Calculated properties

* α-quartz SiO2(0001) surface with 9.7 geminal OH groups per nm², etch step (*O)Si(OH)3 + H2O(g) → *OH + Si(OH)4(g) (H2O breaking the last Si-O back bond, with a neighbouring group of the surface as the proton's relay; once the site has reacted with 1 H2O), supercell cross-section 1.44 nm²: HSE06-D3(BJ)//r2SCAN+rVV10 with a CCSD(T) cluster correction (remark: r2SCAN+rVV10 missed its lab check on barriers; a higher saddle may lie on the way) intrinsic activation barrier (referenced to the adsorbed reactants) 1.93 eV, TS energy relative to isolated reactants 1.35 eV, reverse barrier from the adsorbed products 1.50 eV
* reactant complex of the gas-phase reaction Mo(MeCp)(CO)(NO) + cyclo[NHSiH2NHSiH2] → MoH(cyclo[NSiH2NHSiH2])(MeCp)(CO)(NO), singlet; second reactant: a molecular model of a silazane ring of two Si; surface modeled: silicon nitride: ωB97X-D3(BJ) sum of Hirshfeld charges on the atoms of the first reactant 0.15 e
* CoCp(CO)2 adsorbed on Si(100)-(2×1), with one NH2 and one H on each dimer, and every NH2 on the same side of the row, molecularly adsorbed at 0.85 per nm²: HSE06-D3//r2SCAN+rVV10 (remark: not checked against measurements) ΔE_ads (negative means binding) -0.62 eV
* one Rh atom on free-standing pristine monolayer GaSe: HSE06+rVV10 on r2SCAN+rVV10 geometries (remark: the same calculation in r2SCAN+rVV10 missed its lab check) adsorption energy at the most stable site, relative to the isolated atom (positive = bound) 4.80 eV, energy at the penetration transition state, referenced to the free atom -2.40 eV
* gas-phase ion-pair formation e⁻ + PH(tBu) → PH⁻ + tBu⁺ + e⁻: ωB97M-V//ωB97X-D3(BJ) (remark: not checked against measurements) reaction threshold energy from thermochemistry at 0 K 8.20 eV
* amorphous InGaZnO_x (In/Ga/Zn molar ratio 3/1/2), Ga atom (neighbours O at 1.82, 1.83, 1.86 and 1.90 Å; nearest metal Ga at 3.13 Å), sample 3, generated by quenching, no defect introduced: r2SCAN meta-GGA (remark: not checked against measurements; a learned potential made the glass) initial-state gallium 1s core-electron binding energy minus its mean value in the film without defects 0.17 eV
* O vacancy (V_O) in an MIM stack of amorphous Ta2O5 with TiN(001) electrodes, 5.2 more O atoms/nm², interface 2, a-Ta2O5 side, 4.2 Å from the electrode's surface plane, site bonded to 2 Ta, 8.6×10¹³ /cm²: LAK (remark: one site in one model; only metastable here) number of electrons donated to the metal gate by the defect, Bader partitioning 0.00
* one extra Zn atom in 7% F fluorosilicate glass (SiOF), total charge 0, sample mean over the set of cells: PBEsol on r2SCAN geometries (remark: not checked against measurements; the glass is a bond-switching model) ΔE‡ for 10 Å migration from the lowest-energy site 0.86 eV
* clean Pt(111), reaction Hf(NMe2)4 → C8H23HfN4* + H* (by C-H scission; Hf(NMe2)4 = tetrakis(dimethylamido)hafnium) at a full inhibitor layer of ethanol (bound by EtOH → C2H5O* + ½ H2; 4.2 per nm²), less one molecule per cell,, surface cell area 1.67 nm², p = 10 Pa: transition-state theory on r2SCAN+rVV10 (remark: not checked against measurements; assumes that the H is carried off; from a constrained structure, not a true saddle; with estimated vibrations) base-10 logarithm of the per-site net rate in s⁻¹ at 150 °C, assuming no competing reactions 4.1, base-10 logarithm of the per-site net rate in s⁻¹ at 250 °C, assuming no competing reactions 4.1, base-10 logarithm of the per-site net rate in s⁻¹ at 350 °C, assuming no competing reactions 4.0
* aqueous cleavage of the Si-O bond of Si(CH2SiH3)(OH)2-OSiH3 (a cluster model of a low-k film or a silane's monolayer) by HF with H3O⁺, associative reaction path, 1 M etchant as a preformed complex, 3 added explicit waters: B3LYP-D4/C-PCM (remark: this method missed its lab check) rise in G at 25 °C evaluated between the same two points as the ωB97M-V barrier 78.2 kJ/mol
* amorphous ternary oxide containing indium and zinc in a mole ratio of 5 to 1, In atom (bonded to 5 O; 2.72 Å from the defect) at interstitial H (charge -1; as a hydroxyl; nearest metals In at 2.4 Å, In at 2.7 Å, In at 2.7 Å, In at 2.7 Å and In at 2.8 Å): LAK on r2SCAN geometries (remark: such values missed their lab check, which had only other elements; a learned potential made the glass; it may ionize in a larger cell; metals trap two of the electrons, and in HSE06 such forms are almost never as stable as charge +1) ¹¹⁵In nuclear quadrupole coupling constant (C_Q) 166 MHz
* aluminum at the Σ13 (31-40)[0001] symmetric tilt boundary of hexagonal close-packed Ru, A = 0.83 nm² per solute: DFT (PBEsol) (remark: only its sign in r2SCAN was checked against measurements) effect of solute on work of separation, per solute atom, Rice-Wang (positive = cohesion-enhancing, negative = embrittling), without solute rearrangement to other surface sites -0.47 eV
* diffusion of the interstitial O along the Σ5 (310)[001] symmetric tilt grain boundary in CsCl-type NiAl: r2SCAN meta-GGA (remark: not checked against measurements) defect segregation energy with respect to bulk NiAl (negative = bound) -2.10 eV
* a single W adatom on two layers of pseudomorphic W on Mo(110): r2SCAN+rVV10 (remark: this method missed its lab check on metal adatoms; the added element's arrangement is assumed) ΔE_ads from the free atom (negative = exothermic) -6.814 eV
* amorphous ternary oxide containing indium and zinc in a mole ratio of 1 to 5, O atom (bonded to 1 In and 3 Zn; 2.52 Å from the defect) at an O vacancy holding two H (charge 0; as two H on metals; the missing O was bonded to 3 In; nearest metals In at 2.0 Å, In at 2.3 Å, In at 2.8 Å, Zn at 3.5 Å and Zn at 3.6 Å): r2SCAN meta-GGA (remark: such values missed their lab check; a learned potential made the glass) NQCC C_Q for ¹⁷O -2.20 MHz, electric field gradient asymmetry parameter 0.15
* elementary step AlCl* → Al* + Cl* on Al/Co-terminated CoAl(110): RPBE//rev-vdW-DF2 activation energy from the adsorbed reactant 1.28 eV, apparent activation energy relative to the gas-phase reactant -1.36 eV